Computed values

With DFT-PBEsol, we obtain for a (001) slab of CsSe2V (C2/c, #15) (8.0 Å thick) a maximum atom-resolved spin moment of 1.423 μ_B.

With r2SCAN+D3(BJ), we obtain for Br replacing Te (Br(Te)) (site 1 of 3) in Ga8Se5Te3 (Pm, #6) (1 of 6 replaced) a unit cell dimension a of 6.688 Å, a b of 3.882 Å, a unit cell dimension c of 16.36 Å and a relative change in volume per atom of -0.808 %.

With MS1, we obtain for the (100) surface of Ni2SnSb (Pmmn) (11.9 Å film) an average DOS within approximately ±0.2 eV of the Fermi level of 0.560 states/eV per atom.

Calculations on AsCaO8PSr2 (R3m, #160) with DFT-HSE06 yield a theoretical energy band gap of 6.4 eV.

Calculations on Zn replacing Cu (Zn(Cu)) in AlAu2CuTe4 (I-42m, #121) (1 of 4 replaced) with PET-MAD-S 1.6 (machine-learned potential) yield a substitutional energy of -0.9 eV.

Calculations on Se5Sr2Te (Cmm2, #35) with B3LYP yield a theoretical energy band gap of 2.3 eV.

With BEEF-vdW, we obtain for P substituting for Se in MoCu3Se4 (P-43m) (1 in 16) an average DOS within approximately ±0.4 eV of the Fermi level of 0.654 states/eV per atom.

Calculations on the (100) surface of SrCuMnGe2 (I-4m2) (4.2 Å film) with HISS yield a magnetic moment of 0.8 μB/atom.

Calculations on Cu replacing Pd (Cu(Pd)) in Nb2Pd (P4/nmm, #129) (1 of 8 replaced) with DFT-PBEsol yield an average DOS within approximately ±0.4 eV of the Fermi level of 0.831 states/eV per atom.

Calculations on Pt2PdSn6 (P-3m1) with DFT-HSE06 yield an average DOS within approximately ±0.2 eV of the Fermi level of 0.277 states/eV per atom.

With GAM, we obtain for the (100) surface of NbV6Mo2 (C2/m) (9.1 Å film) a work function Φ of 3.8 eV.

Calculations on a (100) slab of FLaPRh (P4/nmm, #129) (3.9 Å thick) with DFT-r2SCAN (remark: doubtful) yield a work function Φ of 3.6 eV.